Calculated properties

TiV3C2As2 (P3m1) | DFT (r2SCAN) | bulk modulus 207 GPa